Simulation summary

| Compound | Symmetry | Method | Result |
|---|---|---|---|
| Cs2HfS4 | Pbca | HSE06 | calculated minimum direct energy gap 3.17 eV |
| Co3Rh | C2/m | r²SCAN | shear modulus 72 GPa; tensile modulus 195 GPa |